Calculated properties

V_O with NH added near the interface of o-HfO2(100) on a-SiO2, d = 0.7 Å from interface 1, in the o-HfO2 region
functional: HISS
remark: one site in one model; the passivant doesn't stay bonded at the defect; its depth differs with its charge; the same calculation in HSE06 missed its lab check
CTL (+4/+2) relative to the o-HfO2 VBM: 2.61 eV
CTL (+2/0) relative to the o-HfO2 VBM: 2.99 eV